Ag2TlBSe4 [I-4] was studied in HSE06, where its calculated band gap equals 0.91 eV.
Within LDA, AlSnSe3 [P-31m] is found to have a calculated band gap of 0.38 eV.
Within HSE06, Sr4Sb2O [I4mm] (+2.4% biaxial strain in the (001) plane) is found to have a calculated band gap of 1.51 eV.
Al2Ga2P3As [P3m1] was studied in HSE06, where its calculated band gap equals 2.20 eV.
Zr2BiSb [R3m] (-2.25% uniaxial strain along [0001], other dimensions held) was studied in AM05, where its calculated band gap equals 0.00 eV.
VRh [Cmmm] was studied in r2SCAN+SOC, where its calculated band gap equals 0.00 eV.
Within PBEsol, W3NbC4 [Amm2] is found to have a calculated band gap of 0.00 eV.
Ga2BrCl [Amm2] was studied in HSE06+D3(BJ) (remark: doubtful: it relaxed to a cell whose proportions differ from the given one's by over 8%), where its calculated band gap equals 1.32 eV.